initially bare Ge(100), with buckled dimers (p(2×2)), after adsorbing 12.5 N per nm², reaction 1/2 N2(g) → N(surface), 1.28 nm² cell by r²SCAN+rVV10 (remark: this method missed its lab check on metals; a rebuilt layer, which a real surface needn't reach) → mean reaction energy (from zero up to this coverage) -0.01 eV, mean reaction energy (from 9.4 per nm² up to this coverage) -0.18 eV
Ag(100) surface carrying 18.1 adsorbed fluorine atoms per nm², with no termination before adsorption, reaction 1/2 F2(g) → F(surface), 1.33 nm² cell by RPBE//r²SCAN+rVV10 (remark: r2SCAN+rVV10 missed its lab check; a rebuilt layer, which a real surface needn't reach) → mean reaction energy (from zero up to this coverage) -2.04 eV, mean reaction energy (from 12.0 per nm² up to this coverage) -2.02 eV